Computed values

DFT (r2SCAN) predicts that GdRhSi3 (I4mm) has a mean Bader basin volume (Gd) of 16.9 Å³, a mean Bader basin volume (Rh) of 21.4 Å³ and a mean Bader basin volume (Si) of 15.6 Å³. DFT (r2SCAN) predicts that Ba4Pd3ThO12 (R-3m) has a mean Bader basin volume (Ba) of 23.7 Å³, a mean Bader basin volume (Pd) of 10.6 Å³, a mean Bader basin volume (Th) of 16.8 Å³ and a mean Bader basin volume (O) of 13.4 Å³. DFT (r2SCAN) predicts that Hf4Ru3Zn (Pmmm) has a mean Bader basin volume (Hf) of 13.5 Å³, a mean Bader basin volume (Ru) of 21.8 Å³ and a mean Bader basin volume (Zn) of 17.3 Å³. DFT (r2SCAN) predicts that TiPd4Al (C2/m) has a mean Bader basin volume (Ti) of 9.3 Å³, a mean Bader basin volume (Pd) of 18.4 Å³ and a mean Bader basin volume (Al) of 6.0 Å³. r²SCAN+U gives GdVO3 (Pc) a mean Bader basin volume (Gd) of 15.6 Å³, a mean Bader basin volume (V) of 7.3 Å³ and a mean Bader basin volume (O) of 12.4 Å³. DFT (r2SCAN) gives Ti2Fe (Cmcm) a mean Bader basin volume (Ti) of 12.3 Å³ and a mean Bader basin volume (Fe) of 18.6 Å³. DFT (r2SCAN) gives Sr2Mn3Sb2O2 (I4/mmm) a mean Bader basin volume (Sr) of 17.7 Å³, a mean Bader basin volume (Mn) of 14.1 Å³, a mean Bader basin volume (Sb) of 36.3 Å³ and a mean Bader basin volume (O) of 14.5 Å³. r²SCAN+rVV10 predicts that Ba2In2Bi2P (C2/m) has a mean Bader basin volume (Ba) of 29.4 Å³, a mean Bader basin volume (In) of 27.2 Å³, a mean Bader basin volume (Bi) of 41.9 Å³ and a mean Bader basin volume (P) of 31.7 Å³. DFT (r2SCAN) predicts that Pt3Ag2 (Cm) has a mean Bader basin volume (Pt) of 16.7 Å³ and a mean Bader basin volume (Ag) of 14.6 Å³. DFT (r2SCAN) predicts that Mn2FePd8 (C2/m) has a mean Bader basin volume (Mn) of 11.0 Å³, a mean Bader basin volume (Fe) of 11.0 Å³ and a mean Bader basin volume (Pd) of 16.1 Å³. r²SCAN+U predicts that Ni5(Se2O5)2(HSeO3)2Cl4 (C2/c) has a mean Bader basin volume (Ni) of 9.2 Å³, a mean Bader basin volume (H) of 1.8 Å³, a mean Bader basin volume (Se) of 16.5 Å³, a mean Bader basin volume (Cl) of 29.0 Å³ and a mean Bader basin volume (O) of 14.2 Å³. DFT (r2SCAN) predicts that GaCr3VSe8 (R3m) has a mean Bader basin volume (Ga) of 15.2 Å³, a mean Bader basin volume (Cr) of 10.6 Å³, a mean Bader basin volume (V) of 10.3 Å³ and a mean Bader basin volume (Se) of 27.8 Å³. DFT (r2SCAN) predicts that Pu2Zn17 (R-3m) has a mean Bader basin volume (Pu) of 22.0 Å³ and a mean Bader basin volume (Zn) of 15.0 Å³. DFT (r2SCAN) gives ScMgCu10 (Pmmm) a mean Bader basin volume (Sc) of 11.7 Å³, a mean Bader basin volume (Mg) of 6.7 Å³ and a mean Bader basin volume (Cu) of 14.5 Å³. r²SCAN+rVV10 predicts that Mo3Te2Se7Br10 (P-1) has a mean Bader basin volume (Mo) of 13.2 Å³, a mean Bader basin volume (Te) of 23.8 Å³, a mean Bader basin volume (Se) of 28.4 Å³ and a mean Bader basin volume (Br) of 36.9 Å³. DFT (r2SCAN) predicts that Mg2Ag5Ga5 (C2/m) has a mean Bader basin volume (Mg) of 6.1 Å³, a mean Bader basin volume (Ag) of 20.0 Å³ and a mean Bader basin volume (Ga) of 19.1 Å³. r²SCAN+rVV10 predicts that KNaZnCl4 (P21/m) has a mean Bader basin volume (K) of 21.3 Å³, a mean Bader basin volume (Na) of 9.8 Å³, a mean Bader basin volume (Zn) of 11.9 Å³ and a mean Bader basin volume (Cl) of 33.8 Å³. DFT (r2SCAN) predicts that Sm2MgIrO6 (P21/c) has a mean Bader basin volume (Sm) of 14.7 Å³, a mean Bader basin volume (Mg) of 4.4 Å³, a mean Bader basin volume (Ir) of 11.9 Å³ and a mean Bader basin volume (O) of 12.2 Å³. DFT (r2SCAN) predicts that BiNi2Se3 (P-3m1) has a mean Bader basin volume (Bi) of 24.9 Å³, a mean Bader basin volume (Ni) of 11.9 Å³ and a mean Bader basin volume (Se) of 23.9 Å³. r²SCAN+rVV10 gives C9H13ClO4 (P2_1) a mean Bader basin volume (C) of 8.1 Å³, a mean Bader basin volume (H) of 5.7 Å³, a mean Bader basin volume (O) of 16.1 Å³ and a mean Bader basin volume (Cl) of 31.6 Å³. DFT (r2SCAN) predicts that Ca2MnGaS5 (Cmc2_1) has a mean Bader basin volume (Ca) of 13.7 Å³, a mean Bader basin volume (Mn) of 10.8 Å³, a mean Bader basin volume (Ga) of 11.8 Å³ and a mean Bader basin volume (S) of 27.6 Å³. DFT (r2SCAN) gives VPd5Cu2 (I4/mmm) a mean Bader basin volume (V) of 10.1 Å³, a mean Bader basin volume (Pd) of 15.8 Å³ and a mean Bader basin volume (Cu) of 11.1 Å³. r²SCAN+rVV10 predicts that C12H14N2O6S (C2/c) has a mean Bader basin volume (C) of 8.8 Å³, a mean Bader basin volume (H) of 6.2 Å³, a mean Bader basin volume (O) of 15.8 Å³, a mean Bader basin volume (N) of 11.3 Å³ and a mean Bader basin volume (S) of 4.5 Å³. DFT (r2SCAN) predicts that Fe2CoGe (F-43m) has a mean Bader basin volume (Fe) of 10.7 Å³, a mean Bader basin volume (Co) of 11.2 Å³ and a mean Bader basin volume (Ge) of 13.5 Å³.